Computed values

Task: estimate the PBEsol result for the (20-9) face of Ti₁₀O₁₉ (titanium oxide) (C2/m).
Answer: surface energy γ 0.8 J m-2

Task: estimate the r2SCAN result for the (100) face of NaCu₂Si₂ (sodium copper silicide) (I4/mmm).
Answer: surface energy γ 0.9 J m-2

Q: What does r2SCAN give for the (10-11) face of Zr₂NiN₂Se₂ (R-3m)?
A: The surface energy γ is 1.0 J m-2.

Q: What does r²SCAN+rVV10 give for the (100) surface of Ga4SnSe7 (Pc)?
A: The surface energy γ is 0.4 J m-2.

Q: What does r2SCAN give for the (110) face of CrTi₂N₃ (chromium titanium nitride) (I4/mmm)?
A: The surface energy γ is 1.3 J m-2.

Q: What does r2SCAN give for the (041) face of intermetallic Y₅RhSn₄ (Cmcm)?
A: The surface energy γ is 0.9 J m-2.

When Pt (Fm-3m) is measured, the mean surface energy is 2.28 J/m² (solid at melting point).
Q: What does r2SCAN give for the (111) face of platinum?
A: The surface energy γ is 1.7 J m-2.

Task: estimate the r2SCAN result for the (120) surface of Na2Ba3Ca5B6N12 (P2/m) (remark: may be polar).
Answer: surface energy γ 1.1 J m-2

Task: estimate the r²SCAN+rVV10 result for the (10-17) face of caesium nitrate (R-3c) (remark: perhaps lowered by a distortion).
Answer: surface energy γ 0.1 J m-2

Q: What does r2SCAN give for the (101) surface of Ba3SiO5 (I4/mcm)?
A: The surface energy γ is 0.8 J m-2.

Q: What does r²SCAN+rVV10 give for the (101) face of In₂SbP (I-42d)?
A: The surface energy γ is 0.8 J m-2.

Task: estimate the r2SCAN result for the (10-14) face of TiVO₃ (titanium vanadium oxide) (R-3).
Answer: surface energy γ 1.4 J m-2

Task: estimate the r2SCAN result for the (11-20) face of strontium thorate (R3c).
Answer: surface energy γ 1.0 J m-2

Q: What does r2SCAN give for the (201) face of SrSc₂Hf₂N₅ (strontium scandium hafnium nitride) (C2/m)?
A: The surface energy γ is 1.2 J m-2.

Task: estimate the r2SCAN result for the (112) face of intermetallic TiTaAl₂ (I4/mmm).
Answer: surface energy γ 2.0 J m-2

Q: What does r2SCAN give for the (331) face of intermetallic RhAl₂ (Fm-3m)?
A: The surface energy γ is 1.5 J m-2.